bare Si(111), with adatoms and rest atoms (2×2), surface Si atom (bonded to 3 Si, and to Cl of the adsorbate; 1.2 Å below the adsorbate-free surface's top heavy atom) beside reacted HfCl4 (split into Cl3Hf (on Si) and Cl (on Si)), 0.65 nm⁻² coverage
functional: HSE06 ΔSCF on r²SCAN+rVV10 geometries
remark: its lab check passed, but had no case like this; the real surface's full reconstruction is left out; other products may be lower
binding energy Eb of the silicon 2p3/2 level with respect to the vacuum level of the surface without adsorbates (calibrated to one measured line): 105.05 eV
Si 2p3/2 BE shift from the substrate signal: 0.95 eV

α-cristobalite SiO2(101) with a surface OCH3 density of 4.9 nm⁻², surface Si atom (bonded to 4 O; 2.8 Å below the surface's top heavy atom; one of 4 alike)
functional: HSE06 ΔSCF on r²SCAN+rVV10 geometries
remark: its lab check passed, but had no case like this
vacuum-referenced Si 2p3/2 core-level binding energy calibrated against one experimental peak: 107.48 eV
Si 2p3/2 BE shift from the substrate signal: -0.15 eV

bare NiSi(010), in the setting Pnma, whose b is the shortest axis, surface Si atom (bonded to 4 Ni and Si, and to N of the adsorbate; level with the adsorbate-free surface's top heavy atom) beside reacted trisilylamine (split into H7NSi3 (on Ni and Si), H (on Si) and H (on Ni)), coverage 0.89 per nm²
functional: RPBE ΔSCF on r²SCAN+rVV10 geometries
remark: its lab check passed, but had no case like this; the thin slab distorts; the surface is metastable, as it has a lower form; other products may be lower
Si 2p3/2 BE (vs. EF, one-point calibration to experiment): 99.88 eV
Si 2p3/2 BE shift from the substrate signal: 0.20 eV

uncovered (111) face of CoSi2 with a terminal silicon–cobalt–silicon trilayer, surface Si atom (bonded to 3 Co, and to O of the adsorbate; 0.1 Å above the adsorbate-free surface's top heavy atom) beside intact adsorbed SiMe3(OMe), 0.91 nm⁻² coverage
functional: r²SCAN ΔSCF on r²SCAN+rVV10 geometries
remark: its lab check passed, but had no case like this
Si 2p3/2 BE (vs. EF, one-point calibration to experiment): 99.52 eV
Si 2p3/2 BE shift from the substrate signal: 0.13 eV
initial-state part of BE(Si 2p3/2) − BE(substrate Si 2p3/2): 0.31 eV
core-hole screening contribution to the Si 2p3/2 BE shift relative to the substrate signal: -0.18 eV